Computed values

Formula  Space group  Method  Calculated smallest direct band-gap energy E_g,dir [eV]  Calculated E_g^SOC [eV]  Calculated direct band gap with SOC [eV]
Br6MgSr2  P2_1/c, no. 14  hybrid DFT (HSE06)  5.61  5.46  5.46